{"formula": "GeS4Si", "sg": "I-4, No. 82", "xc": "DFT (r2SCAN)", "hydrogenic donor binding energy [meV]": 295.2, "orbit radius of a donor electron in the hydrogenic model [Å]": 3.3, "hydrogenic acceptor binding energy [meV]": 364.9, "acceptor Bohr radius [Å]": 2.7, "static relative permittivity εr screening a point charge": 7.6}
{"formula": "HfNZr", "sg": "P3m1, No. 156", "case": "(10-11) surface plane", "xc": "DFT (r2SCAN)", "remark": "on the HfN side of (10−11), with the saddle 0.55 eV below the gas", "DFT-r2SCAN reaction barrier for H2O dissociation starting from the free molecule and clean surface [eV]": 0.00}
{"formula": "NaBiSe2", "sg": "R-3m", "case": "(10-14) surface", "xc": "the study of adsorption in HSE06+D4 (starting from r²SCAN+rVV10's structures)", "CO adsorption energy (HSE06+D4) [eV]": -0.25}
{"formula": "CaAgBi", "sg": "P63mc", "xc": "r²SCAN+rVV10", "bulk modulus B0 [GPa]": 53}
{"formula": "AlMn6Sn5Zr", "sg": "P-6m2, No. 187", "xc": "DFT (r2SCAN)", "bulk modulus B0 [GPa]": 72}
{"formula": "chalcopyrite ZnGeP2", "sg": "I-42d", "case": "(110) surface", "xc": "r²SCAN+rVV10", "valence band maximum below the vacuum level [eV]": 5.6}
{"formula": "PbTi2O6", "sg": "Pbcn", "case": "ion: Cu, by: interstitial, directions: 1", "xc": "HSE06 (on a learned potential's structures, which DFT didn't relax again where its forces were small, with any size correction from that potential's own relaxations, and in HSE06's lattice)", "remark": "here with no correction for the supercell's size", "Em (Cu_i, lowest-barrier path, HSE06) [eV]": 0.482}
{"formula": "Hf(CN2)2", "sg": "Pbcn", "xc": "r²SCAN+rVV10", "V/N [A^3/atom]": 15}
{"formula": "CsCl-type ruthenium aluminide", "case": "(110) surface plane", "xc": "DFT (r2SCAN)", "surface formation energy [J/m^2]": 2.4}
{"formula": "mercury telluride (HgTe)", "sg": "P3221, No. 154", "xc": "HSE06+D3", "net magnetization [Bohr magnetons per atom]": 0.0}
{"formula": "O2Pb3Sr9", "sg": "P-3m1, No. 164", "xc": "RPBE", "ΔE_O (RPBE) [eV]": -2.44}
{"formula": "telluronevskite (Bi3Se2Te)", "xc": "r²SCAN+D4", "formation energy from the elements [eV per atom]": -0.3}
{"formula": "O10Sn2Ti3", "sg": "Cmm2, No. 35", "xc": "hybrid DFT (HSE06)", "formation energy from the elements [eV per atom]": -2.6}
{"formula": "CaI2N2Sr3", "sg": "Cm, No. 8", "case": "(31-1) surface plane", "xc": "DFT (r2SCAN)", "electron affinity (semilocal DFT) [eV]": 1.49, "semilocal ionization energy [eV]": 3.89}
{"formula": "ZrPdGe", "sg": "Pnma", "xc": "DFT (r2SCAN)", "net magnetization [Bohr magnetons per atom]": 0.0}
{"formula": "Ga3NiZr3", "sg": "C2/m, No. 12", "xc": "DFT (r2SCAN)", "net magnetization [Bohr magnetons per atom]": 0.0}